Simulation summary

r2SCAN+rVV10 run on C11H10N2O2 [Cc] finished: electron density-of-states effective mass = 7.6 m₀, effective DOS N_c (T = 300 K) = 5.2e+20 cm^-3, CB1–CB2 separation = 0.25 eV, hole effective mass m_h* = 13 m₀, valence band DOS mass = 12 m₀, valence-band effective DOS at 300 K = 1.1e+21 cm^-3
DFT (r2SCAN) run on Ba2Ca3Pt4 [P21/c] finished: partial DOS of Ba 5d states at E_F per eV and Ba atom = 0.42, partial DOS of Ca 3d states at E_F per eV and Ca atom = 0.24, partial DOS of Pt 5d states at E_F per eV and Pt atom = 0.091
DFT (r2SCAN) run on Ca2NiIn3 [Pmm2] finished: plasma frequency ω_p = 4.73 eV, root-mean-square Fermi velocity = 6.44 ×10⁵ m/s, ρ·λ = 15.3 ×10⁻¹⁶ Ω m², min. plasma freq. = 3.86 eV, largest principal plasma frequency = 5.94 eV, ρλ along the most favorable axis = 10.7 ×10⁻¹⁶ Ω m²
DFT (r2SCAN) run on Yb2Ru3RhSi4 [P-4m2] finished: ρλ product along the least favorable axis = 14.8 ×10⁻¹⁶ Ω m², current spin polarization = 46 %
DFT (r2SCAN) run on BaMg11Al [C2/m] finished: density of states at the Fermi level = 0.40 per eV per atom
r2SCAN+rVV10 run on C6H11NO3 [P21] finished: C 2p PDOS per atom integrated over occupied states = 2.7, centroid of the occupied C 2p PDOS (E_VBM = 0) = -4.88 eV, H 1s PDOS per atom integrated over occupied states = 0.7, centroid of the occupied H 1s PDOS (E_VBM = 0) = -5.29 eV, O 2p PDOS per atom integrated over occupied states = 4.8, centroid of the occupied O 2p PDOS (E_VBM = 0) = -2.49 eV
r2SCAN + spin-orbit coupling run on NaLiBr2 [I-42d] finished: electronic band gap at the r2SCAN+SOC level = 4.95 eV
DFT (r2SCAN) run on Ti6InAl [P-6m2] finished: ρλ product along the least favorable axis = 46.8 ×10⁻¹⁶ Ω m², current spin polarization = 5 %
r2SCAN+U run on AgCo2F6 [P-1] finished: average Bader volume of Ag = 16.1 Å^3, average Bader volume of Co = 8.9 Å^3, average Bader volume of F = 13.5 Å^3
r2SCAN+rVV10 run on TlAgSbBr5 [C2/c], Mössbauer signal from 121Sb nuclei finished: δ_IS (Sb, rel. to InSb) = -9.60 mm/s, signed quadrupole coupling constant (QCC) of Sb = -2.55 mm/s, V_zz at the Sb nucleus = 5.82 ×10²¹ V/m², electric field gradient asymmetry η at the antimony nucleus = 0.93
r2SCAN + spin-orbit coupling run on Rb4GeSiSe6 [Cm] finished: hole-band spin splitting = 0.00 meV, CB spin splitting = 0.00 meV
r2SCAN+rVV10 shifted to the HSE06 gap run on C14H12N2NiO4 [P21/c] finished: long-wavelength refractive index = 1.91, high-frequency dielectric constant = 3.64, index of refraction at 589 nm = 1.99, optical birefringence (λ → ∞) = 0.613, birefringence at a wavelength of 589 nm = 0.703, Abbe's number = 14